At the r2SCAN+D3(BJ) level, a neutral Pt vacancy in LaPtSbO6 (space group P312) (54-atom cell, from the pure elements) shows a formation energy of 7.0 eV.

According to vdW-DF-C09, Cu(Au) (q = 0) in Pt2AuCu9 (space group P4/mmm) (48-atom supercell, elemental reference states) (remark: doubtful: it includes the strain energy of another functional's geometry) has a formation energy of 0.3 eV.

At the DFT (PBEsol) level, Mo(V) (q = 0) in Nb2VMo (space group Fm-3m) (32-atom supercell, elemental reference states) shows a formation energy of -0.4 eV.

According to PET-OMat-S (machine-learned potential), a neutral Ta vacancy in a sheet of PtTa2Se6 (27-atom cell, from the pure elements) has a formation energy of 4.8 eV.

According to MACE-MPA-0+D3(BJ) (machine-learned potential), V(Se) (q = 0) (site 4 of 4) in ZnIn3AsSe4 (space group P1) (36-atom supercell, elemental reference states) has a formation energy of 2.2 eV.

According to DFT (PBEsol), a neutral Se-on-In antisite in Ta2InSe2S2 (space group Cm) (35-atom cell, from the pure elements) has a formation energy of 0.7 eV.

According to DFT (PBEsol), a neutral Nb-on-Mo antisite (next to 3 C and 3 N) in NbMo3C2N2 (space group P-6m2) (32-atom cell, from the pure elements) has a formation energy of -0.8 eV.

According to rev-vdW-DF2, Vac(Ta) (q = 0) (site 3 of 3) in Ta3NbV2C3 (space group Cm) (27-atom supercell, elemental reference states) (remark: doubtful: it includes the strain energy of another functional's geometry) has a formation energy of 5.1 eV.